We ran rev-vdW-DF2//r2SCAN+rVV10 on SiCl<sub>4</sub>-adsorbed slab of hydroxylated tetragonal SrTiO<sub>3</sub>(001), SrO-ended, with 3.3/nm² OH bridging pairs of Sr and 3.3/nm² lattice OH (coverage 0.83 per nm², reacted: split into SiCl3 (on O and Sr) and Cl (on Sr), 1 Si-Cl bond opened) (remark: not checked against measurements; the real surface's reconstruction is left out; the surface is metastable, as it has a lower form; other products may be lower) and found that its reactive chemisorption energy, gas-phase reference (negative = exothermic) is -2.85 eV.
When InMe3 adsorbed on fluorinated monoclinic HfO2(-111), with 18.3 F per nm² (coverage 0.76 per nm², reacted: split into InC2H6 (on F) and CH3 (on Hf), 1 In-C bond opened) is calculated with rev-vdW-DF2//r2SCAN+rVV10 (remark: not checked against measurements; the surface is metastable, as it has a lower form; other products may be lower), the reactive chemisorption energy, gas-phase reference (negative = exothermic) is -1.38 eV.
When BCl3 adsorbed on bare NiSi(010), in the setting Pnma, whose b is the shortest axis (coverage 0.89 per nm², reacted: split into BCl2 (on Ni and Si) and Cl (on Si), 1 B-Cl bond opened) is calculated with r2SCAN+rVV10 (remark: not checked against measurements; the thin slab distorts; the surface is metastable, as it has a lower form; other products may be lower), the reactive chemisorption energy, gas-phase reference (negative = exothermic) is -1.98 eV.
When Pt(PF<sub>3</sub>)<sub>4</sub> adsorbed on the clean Cu(111) surface (coverage 1.14 per nm², reacted: split into PtP4F11 (on Cu) and F (on Cu), 1 P-F bond opened) is calculated with rev-vdW-DF2 (remark: the same calculation in r2SCAN+rVV10 missed its lab check; other products may be lower), the reactive chemisorption energy, gas-phase reference (negative = exothermic) is -0.61 eV.
We ran r2SCAN+rVV10 on SiCl<sub>4</sub>/F-covered GaN(0001), 3 F per 4 top Ga (coverage 0.95 per nm², reacted: split into SiCl3 (on F) and Cl (on Ga), 1 Si-Cl bond opened) (remark: not checked against measurements; the slab has an unscreened polarization field; other products may be lower) and found that its reactive chemisorption energy, gas-phase reference (negative = exothermic) is -1.78 eV.
We ran vdW-DF2 on the BCl<sub>3</sub>/CoSi<sub>2</sub>(111) adsorption system, bare substrate with Si-Co-Si trilayer termination (coverage 0.91 per nm², reacted: split into BCl2 (on Co and Si) and Cl (on Co and Si), 1 B-Cl bond opened) (remark: not checked against measurements; other products may be lower) and found that its reactive chemisorption energy, gas-phase reference (negative = exothermic) is -0.22 eV.
When O<sub>2</sub> adsorbed on an amorphous SiO<sub>2</sub> surface with 2.1 –OTMS and 2.1 OH per nm² (coverage 0.69 per nm², reacted: CH3O2 (with CH3 from the surface, on Si)) is calculated with rev-vdW-DF2//r2SCAN+rVV10 (remark: not checked against measurements; one small patch, and a learned potential made the glass; the surface is metastable, as it has a lower form; other products may be lower), the reactive chemisorption energy, gas-phase reference (negative = exothermic) is -1.84 eV.
We ran rev-vdW-DF2//r2SCAN+rVV10 on SiMe3Cl adsorbed on fluorinated wurtzite ZnO(10-10), with 11.9 F per nm² (coverage 0.75 per nm², reacted: split into SiC3H9 (on F) and Cl (on Zn), 1 Si-Cl bond opened) (remark: not checked against measurements; the surface is metastable, as it has a lower form; other products may be lower) and found that its reactive chemisorption energy, gas-phase reference (negative = exothermic) is -1.26 eV.
We ran RPBE-D3//r2SCAN+rVV10 on atomic S on OH-terminated amorphous Al<sub>2</sub>O<sub>3</sub> (7.2 OH nm⁻²) (coverage 0.90 per nm², reacted: SOH (with OH from the surface, on Al)) (remark: not checked against measurements; one small patch, and a learned potential made the glass; the surface is metastable, as it has a lower form; other products may be lower) and found that its reactive chemisorption energy, gas-phase reference (negative = exothermic) is -1.57 eV.
When W(CO)6 adsorbed on bare Ta(110) (coverage 0.81 per nm², reacted: split into WC5O5 (on Ta) and CO (on Ta), 1 W-C bond opened) is calculated with rev-vdW-DF2 (remark: the same calculation in r2SCAN+rVV10 missed its lab check; other products may be lower), the reactive chemisorption energy, gas-phase reference (negative = exothermic) is -8.26 eV.
When H2S adsorbed on bare 4H-SiC(11-20) (coverage 0.93 per nm², reacted: split into SH (on Si) and H (on C), 1 S-H bond opened) is calculated with ωB97M-V//r2SCAN+rVV10 (remark: the same calculation in r2SCAN+rVV10 missed its lab check; other products may be lower), the reactive chemisorption energy, gas-phase reference (negative = exothermic) is -3.09 eV.
We ran ωB97M-V//r2SCAN+rVV10 on SiMe3(OMe) adsorbed on bare Si(100), with buckled dimers (p(2×2)) (coverage 0.85 per nm², reacted: split into SiC3H9O (on Si) and CH3 (on Si), 1 C-O bond opened) (remark: the same calculation in r2SCAN+rVV10 missed its lab check; other products may be lower) and found that its reactive chemisorption energy, gas-phase reference (negative = exothermic) is -4.49 eV.
We ran r2SCAN+rVV10 on adsorption structure of SiH<sub>4</sub> on bare, non-hydroxylated m-ZrO<sub>2</sub>(001) (coverage 0.93 per nm², reacted: split into SiH3 (on O and Zr) and H (on Zr), 1 Si-H bond opened) (remark: not checked against measurements; the surface is metastable, as it has a lower form; other products may be lower) and found that its reactive chemisorption energy, gas-phase reference (negative = exothermic) is -1.82 eV.
We ran ωB97M-V//r2SCAN+rVV10 on HCl on amorphous Ta<sub>2</sub>O<sub>5</sub> with 4.7 OH/nm² (coverage 0.79 per nm², reacted: split into Cl (on Ta) and H (on O), 1 Cl-H bond opened) (remark: not checked against measurements; one small patch, and a learned potential made the glass; the surface is metastable, as it has a lower form; other products may be lower) and found that its reactive chemisorption energy, gas-phase reference (negative = exothermic) is -1.36 eV.
We ran rev-vdW-DF2 on MoOCl<sub>4</sub> adsorbed at the bare (100) face of cubic TaN, distorted (coverage 0.65 per nm², reacted: split into MoCl4 (on N and Ta) and O (on Ta), 1 Mo-O bond opened) (remark: the same calculation in r2SCAN+rVV10 missed its lab check; the thin slab distorts; the surface is metastable, as it has a lower form; other products may be lower) and found that its reactive chemisorption energy, gas-phase reference (negative = exothermic) is -6.81 eV.
We ran r2SCAN+rVV10 on NH adsorbed on Ru(0001), with a full layer of H in fcc hollows (coverage 0.99 per nm², reacted: NH2 (with H from the surface, on Ru)) (remark: not checked against measurements; other products may be lower) and found that its reactive chemisorption energy, gas-phase reference (negative = exothermic) is -4.25 eV.
We ran RPBE-D3//r2SCAN+rVV10 on SiH<sub>2</sub>I<sub>2</sub> adsorbed on a clean amorphous InGaZnO<sub>4</sub> surface (coverage 0.86 per nm², reacted: split into SiH2I (on O) and I (on Zn), 1 I-Si bond opened) (remark: not checked against measurements; one small patch, and a learned potential made the glass; other products may be lower) and found that its reactive chemisorption energy, gas-phase reference (negative = exothermic) is -2.79 eV.
When F<sub>2</sub> on the AlN(0001) surface with 3/4 ML NH<sub>2</sub> and 1/4 ML NH<sub>3</sub> on the top Al atoms (coverage 1.00 per nm², reacted: split into HF (with H from the surface, unbound) and F (on Al), 1 F-F bond opened) is calculated with RPBE-D3//r2SCAN+rVV10 (remark: not checked against measurements; the slab has an unscreened polarization field), the reactive chemisorption energy, gas-phase reference (negative = exothermic) is -5.03 eV.
We ran r2SCAN+rVV10 on H<sub>2</sub>O adsorbed on the clean Ti(0001) surface (coverage 0.84 per nm², reacted: split into O (on Ti) and 2 × H (on Ti), 2 O-H bonds opened) (remark: this method missed its lab check; the slab's magnetism is unchecked; the slab's magnetism is probably much exaggerated; other products may be lower) and found that its reactive chemisorption energy, gas-phase reference (negative = exothermic) is -5.94 eV.
We ran r2SCAN+rVV10 on HBr on bare beta-Ga<sub>2</sub>O<sub>3</sub>(010) (coverage 0.73 per nm², reacted: split into Br (on Ga) and H (on O), 1 Br-H bond opened) (remark: not checked against measurements; the surface is metastable, as it has a lower form; other products may be lower) and found that its reactive chemisorption energy, gas-phase reference (negative = exothermic) is -2.92 eV.
When SiMe2(NMe2)2 adsorbed on bare α-MoO3(010) (coverage 0.77 per nm², reacted: split into SiC5H15N2 (on Mo and O) and CH3O (with O from the surface, unbound), 1 Si-C bond opened) is calculated with HSE06-D3//r2SCAN+rVV10 (remark: not checked against measurements; other products may be lower), the reactive chemisorption energy, gas-phase reference (negative = exothermic) is -1.40 eV.
When Si<sub>2</sub>H<sub>6</sub> adsorbed on the clean Co(0001) surface (coverage 1.19 per nm², reacted: split into Si2H4 (on Co) and 2 × H (on Co), 2 Si-H bonds opened) is calculated with vdW-DF2 (remark: the same calculation in r2SCAN+rVV10 missed its lab check; other products may be lower), the reactive chemisorption energy, gas-phase reference (negative = exothermic) is -1.36 eV.
When H<sub>2</sub> adsorbed on the Ir(111)(2×2)-O surface with O in fcc hollows at 1/4 ML (coverage 0.98 per nm², reacted: split into 2 × H (on Ir), 1 H-H bond opened) is calculated with rev-vdW-DF2 (remark: not checked against measurements), the reactive chemisorption energy, gas-phase reference (negative = exothermic) is -0.68 eV.
When H<sub>2</sub>O/a-Si<sub>3</sub>N<sub>4</sub> (4.3 F nm⁻², 4.3 NH nm⁻²) (coverage 0.86 per nm², reacted: split into OH (on Si) and H (on N), 1 O-H bond opened) is calculated with HSE06-D3//r2SCAN+rVV10 (remark: not checked against measurements; one small patch, and a learned potential made the glass; the surface is metastable, as it has a lower form; other products may be lower), the reactive chemisorption energy, gas-phase reference (negative = exothermic) is -1.58 eV.
We ran r2SCAN+rVV10 on SiMe3(NMe2) adsorbed on bare TiN(111), ending in Ti (coverage 1.08 per nm², reacted: split into SiC4H10N (on Ti), 2 × H (on Ti) and CH3 (on Ti), 1 Si-C and 2 C-H bonds opened) (remark: this method missed its lab check; the slab's magnetism is unchecked; the slab's magnetism is probably much exaggerated; other products may be lower) and found that its reactive chemisorption energy, gas-phase reference (negative = exothermic) is -4.98 eV.
We ran rev-vdW-DF2//r2SCAN+rVV10 on Pt(MeCp)Me3 adsorbed on bare Ge(100), with buckled dimers (p(2×2)) (coverage 0.78 per nm², reacted: split into PtC8H13 (on Ge) and CH3 (on Ge), 1 Pt-C bond opened) (remark: the same calculation in r2SCAN+rVV10 missed its lab check; other products may be lower) and found that its reactive chemisorption energy, gas-phase reference (negative = exothermic) is -2.32 eV.
We ran RPBE-D3//r2SCAN+rVV10 on GaMe3 adsorbed on fluorinated bixbyite In2O3(111), with 3.4 bridging F per nm² (coverage 0.56 per nm², reacted: split into GaC2H6 (on O) and CH3 (on O), 1 Ga-C bond opened) (remark: not checked against measurements; electrons probably enter the slab's conduction band, so it's sensitive to the cell and method; other products may be lower) and found that its reactive chemisorption energy, gas-phase reference (negative = exothermic) is -1.24 eV.
When SO<sub>2</sub> adsorbed on the clean Mo(110) surface (coverage 0.89 per nm², reacted: split into 2 × O (on Mo) and S (on Mo), 2 S-O bonds opened) is calculated with rev-vdW-DF2 (remark: the same calculation in r2SCAN+rVV10 missed its lab check; other products may be lower), the reactive chemisorption energy, gas-phase reference (negative = exothermic) is -8.54 eV.
We ran HSE06-D3//r2SCAN+rVV10 on Zr(NMe2)4 adsorbed on bare rutile TiO2(110) (coverage 0.87 per nm², reacted: split into ZrC6H18N3 (on O and Ti) and C2H6N (on Ti), 1 Zr-N bond opened) (remark: not checked against measurements; depends on the slab's thickness; other products may be lower) and found that its reactive chemisorption energy, gas-phase reference (negative = exothermic) is -4.54 eV.
When clean RuAl(110) with adsorbed Cr(CO)<sub>6</sub> (coverage 1.00 per nm², reacted: split into CrC5O5 (on Al and Ru) and CO (on Al and Ru), 2 Cr-C bonds opened and 1 Cr-O bond formed) is calculated with rev-vdW-DF2 (remark: the same calculation in r2SCAN+rVV10 missed its lab check; other products may be lower), the reactive chemisorption energy, gas-phase reference (negative = exothermic) is -3.85 eV.
When acetylacetone (enol) adsorbed on Si0.5Ge0.5(100)-(2×1), with one H on each dimer atom (coverage 0.82 per nm², reacted: C5H9O2 (with H from the surface, on Si), 1 O-H bond opened and 1 O-H bond formed) is calculated with r2SCAN+rVV10 (remark: not checked against measurements; one random arrangement of the alloy; other products may be lower), the reactive chemisorption energy, gas-phase reference (negative = exothermic) is -1.17 eV.
When clean InP(110) with adsorbed HCl (coverage 0.68 per nm², reacted: split into Cl (on In) and H (on P), 1 Cl-H bond opened) is calculated with r2SCAN+rVV10 (remark: this method missed its lab check; other products may be lower), the reactive chemisorption energy, gas-phase reference (negative = exothermic) is -1.39 eV.